{"formula": "Ca2Ni3GaAs4", "sg": "P-4m2, #115", "xc": "r²SCAN", "density of states at the Fermi energy [per eV per atom]": 0.45}
{"formula": "AlB2-type CaSi2", "sg": "P6/mmm, #191", "xc": "r²SCAN", "density of states at the Fermi energy [per eV per atom]": 0.51}